First-principles data

the reaction Mo(CH2CHCH2)(Cp)* → Mo(CH2CHCH2)* + (Cp)* on Mo(111) / rev-vdW-DF2 (remark: DFT didn't follow the whole path) / molybdenum-carbon distance in the activated complex (bond being broken) 2.33 Å / magnitude of the imaginary vibrational wavenumber at the saddle point, slab kept rigid 124 cm^-1 / Bader charge on the adsorbate in the transition state (net) -0.90 e / ΔZPE‡ (forward) -0.02 eV